DFT results

DFT-HSE06 run on Ba3 Bi8 Ca1 Mg4 (I4mm) (remark: doubtful: it includes the strain energy of another functional's geometry) finished: mixing enthalpy with respect to P4/nmm BaMgBi2 and P4/nmm CaMgBi2 = -13.84 meV/atom
DFT-PBEsol run on N4 V3 W3 (P4mm), (1 1 0) slab, 8.2 Å thick film finished: density of electronic states g(E) within roughly 0.2 eV on either side of the Fermi level = 0.668 states/eV per atom
r²SCAN+SOC run on LiPdH (P4/mmm), (110) surface, 21.4 Å film finished: workfunction = 3.32 eV
DFT-r2SCAN run on Ga1 Pd1 Y2 (Fm-3m), (1 1 0) slab, 5.0 Å thick film finished: surface formation energy = 1.07 J/m^2
HSE12 run on Hf2 N1 O1 Zr6 (Fm-3m) finished: density of electronic states g(E) within roughly 0.4 eV on either side of the Fermi level = 0.557 states/eV per atom
DFT-HSE06 run on Mn1 Sn2 Y6 (P-62m), (10-10) slab, 7.0 Å thick film finished: workfunction = 3.02 eV
DFT-r2SCAN run on C5 Si1 Ta4 Zr2 (Pm) finished: cell length a = 5.619 angstrom, unit-cell parameter b = 3.211 angstrom, lattice parameter c = 8.643 angstrom
DFT-PBEsol run on F11 Hf2 Na1 V1 (C2/m), O-for-F substitution (O_F) (site 1 of 5), substituted fraction x = 1/22 finished: substitutional energy = 0.24 eV